VASP (PBEsol with hybrid band edges) predicts that CuI grown at 290 °C (anion share 0.85) with Se at a doping level of 10^15 cm⁻³ has a log₁₀ of the free-hole density n$_h$ in cm⁻³ of 19.10 and a log₁₀ of the charge carried by compensating defects in e per cm³ of 17.45.
r2SCAN+rVV10 predicts that CoRhO$_4$H$_2$ [Cm, #8] (without spin polarization) has a formation energy from the elements of -1.1 eV atom⁻¹.
hybrid DFT (HSE06) predicts that CeN$_2$H$_2$ [P2$_1$/m, #11] has a calculated bandgap energy of 2.6 eV.
DFT (r2SCAN) predicts that InNi$_2$Gd$_2$ [Cmmm, #65] has a formation energy from the elements of -0.5 eV atom⁻¹.
r2SCAN+rVV10 predicts that rock-salt ThN [Fm-3m] has a density of 11.93 g/cm³, a cohesive energy per atom of 7.42 eV atom⁻¹ and a DOS(E$_F$) of 0.50 per eV per atom. In the lab, it shows a density of 11.9 g/cm³ and a cohesive energy of 1426 kJ/mol (heats of formation).
RPBE gives the (151) surface of NiCu3Zn [Cmmm] (remark: relaxed again to a volume 8% larger than its try's) a H adsorption energy (RPBE) of -0.40 eV, a ΔE_CH$_3$* (RPBE) of 0.95 eV and an energy of adsorption of H minus that of CH$_3$ using the Hammer–Hansen–Nørskov revised PBE (RPBE) functional of -1.35 eV.
Our DFT code (PBEsol) predicts that Si: silicon with 1 Cu and 2 H added, and 1 Si removed, in charge state −1, structure c7bfb6 has a net change in energy since the start of 0.00 eV.
HSE (33% exact exchange) defect energies with mass action gives CuGaS$_2$ with Be impurities at 10^19.6 cm⁻³, obtained under growth conditions of T = 825 °C, anion share 1 and Cu share 1 a log₁₀ of the free-hole density n$_h$ in cm⁻³ of 19.50, a log₁₀ of the charge carried by compensating defects in e per cm³ of 18.73 and a supersaturation (μ − μ$_{sat}$) of -0.148 eV.
DFT (r2SCAN) predicts that the (11$\bar{2}$0) surface plane of IrCa$_2$B [P$\bar{3}$m1, #164] has a surface energy σ of 1.1 J/m².
DFT (r2SCAN) gives Ir$_2$Th [Fd$\bar{3}$m, #227] a magnetic moment per atom of 0.0 μB per atom.
VASP (LDA) gives indium ejected from its site in the SiC lattice a displacement threshold energy of 33.6 eV, a threshold electron energy for displacement of 924 keV, a barrier height for the return path of 0.00956 eV and a relaxation volume per defect pair of 16.8 Å^3.
DFT (r2SCAN) predicts that IrRh$_3$Ba$_2$P$_4$ [P$\bar{4}$m2, #115] has a magnetic moment per atom of 0.0 μB per atom.
DFT (r2SCAN) gives GaAcRaO$_4$ [I4mm, #107] a magnetic moment per atom of 0.0 μB per atom.
DFT (r2SCAN) gives the (11$\bar{2}$0) surface plane of IrSr$_2$B [P$\bar{3}$m1, #164] a workfunction of 3.0 eV.
r2SCAN+rVV10 gives chalcopyrite CdSiAs2 [I-42d] a formation energy from the elements of -0.2 eV atom⁻¹. Experiment gives it a formation enthalpy of -74.5 kJ/mol.
DFT (r2SCAN) gives the (21$\bar{3}$0) surface plane of GaAu$_5$ [P6$_3$/mcm, #193] a surface energy σ of 0.8 J/m².
DFT-PBEsol predicts that Pd7SnS [Amm2] has a cell volume per atom of 15 Å³ per atom.
VASP (PBEsol) with Borisov's relation gives copper alloyed with 0.15% niobium and having 120 nm grains with Σ5(310) boundaries an activation energy for host-metal diffusion in the solute-covered grain boundary of 1.36 eV, a solute concentration in the grain interior of 0.056 at%, a segregation energy E$_{seg}$ of -1.38 eV and a log10 of the time-to-failure (TTF) in h of 5.29.
DFT (r2SCAN) gives ZrGaSb [I4/mmm] a bulk modulus B$_0$ of 91 GPa.
r2SCAN ΔSCF with a full core hole gives a surface of H–Si–CH$_2$–Si(O)–CH$_3$ dimers strained by +1% a shift of the oxygen 1s core level of -1.11 eV, a ΔE$_B$(Si 2p) of the left atom of 0.53 eV and a ΔBE(Si 2p, right atom) of 1.16 eV.
DFT (r2SCAN) predicts that sodium orthonitrate (Na$_3$NO$_4$) [R3c, #161] has a cell volume per atom of 11 Å³ per atom.
Our DFT code (r2SCAN) predicts that GaAs grown at 1000 °C (anion share 0.6) with Zn at a doping level of 10^19.55 cm⁻³ has a log₁₀ of the free-hole density n$_h$ in cm⁻³ of 19.55, an acceptor ionization energy E$_A$ of 0.0222 eV, a log10 of the solid solubility limit in atoms/cm³ of 20.79 and a supersaturation (μ − μ$_{sat}$) of -0.757 eV.
DFT (r2SCAN) gives BaNiSi [Pnma] a density of 4.85 g/cm³, an energy relative to competing phases of 54 meV per atom, a cohesive energy per atom of 4.26 eV atom⁻¹ and a DOS(E$_F$) of 0.42 per eV per atom.
DFT (r2SCAN) gives Pb3(AsO4)2 [R-3m] a magnetic moment per atom of 0.0 μB per atom.